First-principles data

Formula  System  Theory  Result
free monolayer of h-BN  recoil ejection of N from the surface, kick 50° from the outward normal at a random open azimuth to the N atom, which has 3 N-B bonds to the surface and is outermost, 4.06 nm² cell at 0 K, one trajectory after a recoil of 21.58 eV  r²SCAN molecular dynamics  height gained by the nitrogen atom after 5.01 fs 0.55 Å; height gained by the nitrogen atom after 9.82 fs 1.07 Å; height gained by the nitrogen atom after 14.78 fs 1.56 Å; height gained by the nitrogen atom after 20.58 fs 2.06 Å; height gained by the nitrogen atom after 27.78 fs 2.55 Å; height gained by the nitrogen atom after 37.45 fs 3.05 Å
bare θ-TaN(0001), ending in Ta  recoil ejection of N from the surface, kick along the outward normal to the N atom, which has 6 N-Ta bonds to the surface and lies 1.47 Å below the highest atom, 0.89 nm² cell at 0 K, one trajectory after a recoil of 11.13 eV  r²SCAN molecular dynamics  height gained by the nitrogen atom after 4.48 fs 0.54 Å; height gained by the nitrogen atom after 9.9 fs 1.06 Å; height gained by the nitrogen atom after 15.7 fs 1.51 Å; height gained by the nitrogen atom after 21.99 fs 2.06 Å; height gained by the nitrogen atom after 26.33 fs 2.51 Å; height gained by the nitrogen atom after 31.66 fs 3.05 Å